HfTaNbC3 (P3m1)
functional: PBEsol
density of states within about 0.4 eV of the Fermi energy: 0.289 states/eV per atom

NbSe$_{8}$Zr$_{3}$ (Pmm2)
functional: GFN1-xTB (tight binding)
remark: doubtful: it relaxed to a cell whose proportions differ from the given one's by over 8%
density of states within about 0.4 eV of the Fermi energy: 0.674 states/eV per atom

Ti5Ga4 (P63/mcm), +1% uniaxial strain along [0001]
functional: LDA (VWN)
density of states within about 0.4 eV of the Fermi energy: 1.105 states/eV per atom

MnO$_{4}$V (P2$_{1}$/c), ε$_{biax}$ = +2.4% in the (010) plane
functional: LDA
density of states within about 0.4 eV of the Fermi energy: 0.488 states/eV per atom
spin polarization near the Fermi level: 13.32 %
maximum spin magnetic moment on a single atom: 2.884 μ_B

Co$_{9}$MoTa$_{2}$ (R3m)
functional: PW91
density of states within about 0.4 eV of the Fermi energy: 0.954 states/eV per atom

B$_{5}$GaN$_{5}$P (P3m1), ε$_{biax}$ = +1.2% in the (0001) plane
functional: GFN1-xTB (tight binding)
remark: doubtful: it relaxed to a cell whose proportions differ from the given one's by over 8%
density of states within about 0.4 eV of the Fermi energy: 0.199 states/eV per atom
ΔE vs. the undeformed cell: -0.204 meV/atom
mean in-plane stress σ$_{∥}$ (positive = tensile): 2.560 GPa

FeCoNi2 (Pmm2), +1.2% biaxial strain in the (100) plane
functional: PBEsol
density of states within about 0.4 eV of the Fermi energy: 0.849 states/eV per atom
spin polarization near the Fermi level: -48.56 %
maximum spin magnetic moment on a single atom: 2.749 μ_B
ΔE vs. the undeformed cell: 2.411 meV/atom
mean in-plane stress σ$_{∥}$ (positive = tensile): 3.038 GPa

Ti4Co7Ge3Si3 (R3m), -3% biaxial strain in the (0001) plane
functional: rSCAN
remark: doubtful: the average over energy may be far from the value at the Fermi level itself, and can even change the other way
density of states within about 0.4 eV of the Fermi energy: 0.701 states/eV per atom

B$_{5}$N$_{6}$Sb (R32)
functional: PBE+D3(BJ)
remark: doubtful
density of states within about 0.4 eV of the Fermi energy: 0.360 states/eV per atom

AlAgPt2Mo12 (P2/m)
functional: LDA
density of states within about 0.4 eV of the Fermi energy: 0.842 states/eV per atom

Co$_{8}$Nb$_{2}$TaTi (P3m1), +0.5% [0001] uniaxial strain
functional: PBE
density of states within about 0.4 eV of the Fermi energy: 1.491 states/eV per atom
spin polarization near the Fermi level: -9.54 %
maximum spin magnetic moment on a single atom: 0.801 μ_B
ΔE vs. the undeformed cell: 0.314 meV/atom
applied uniaxial stress (σ > 0 for tension): 1.497 GPa

Co$_{3}$Ge$_{4}$Ni$_{4}$ (P3m1), ε$_{biax}$ = +0.5% in the (11$\bar{2}$0) plane
functional: LDA
density of states within about 0.4 eV of the Fermi energy: 0.846 states/eV per atom